Simulation summary

Calculations on Ga5InAs6 (space group P3m1) with PET-OMat-S (machine-learned potential) yield a bulk modulus of 56 GPa.
Calculations on B2 ScAl (space group Pm-3m) with r2SCAN yield a bulk modulus of 82 GPa.
With MACE-MPA-0 (machine-learned potential), we obtain for Sc2O2Se (space group I4/mmm) a bulk modulus of 85 GPa.
With PET-OMat-S (machine-learned potential), we obtain for barium aluminum tantalate (Ba2AlTaO6) (space group P4/mmm) a bulk modulus of 153 GPa.
Calculations on ordered Ga0.5Al0.5Ni (space group Fm-3m) with PET-OMat-S (machine-learned potential) yield a bulk modulus of 156 GPa.
With PET-OMAD-S (machine-learned potential), we obtain for W3TaO8 (space group P2/m) a bulk modulus of 280 GPa.
With CHGNet 0.3.0 (machine-learned potential), we obtain for In2MoO6 (space group P4_2/mnm) a bulk modulus of 131 GPa.
With PET-MAD-S 1.6 (machine-learned potential), we obtain for B4P2AsSb (space group Cm) a bulk modulus of 141 GPa.
With SevenNet-l3i5 (machine-learned potential), we obtain for Ru2CoNiSi8 (space group R3m) a bulk modulus of 161 GPa.
With SevenNet-0+D3(BJ) (machine-learned potential), we obtain for AlIn3O6 (space group R3) a bulk modulus of 166 GPa.
With PET-OMat-S (machine-learned potential), we obtain for Cu2NiAl (space group F-43m) a bulk modulus of 150 GPa.
Calculations on ordered InAs0.75P0.25 (space group P-43m) with MACE-MPA-0 (machine-learned potential) yield a bulk modulus of 57 GPa.
With rigid-ion Morse (force field), we obtain for akimotoite (magnesium metasilicate) a bulk modulus of 190 GPa. When it is measured, the bulk modulus is 212 GPa (ilmenite, 300 K).
Calculations on Hg3SeTe2 (space group Imm2) with PBEsol yield a bulk modulus of 45 GPa.
With SevenNet-0 (machine-learned potential), we obtain for TaRhRu2 (space group P4/mmm) a bulk modulus of 272 GPa.
Calculations on Ta5NbRu6 (space group C2/m) with PET-OMAD-S (machine-learned potential) yield a bulk modulus of 247 GPa.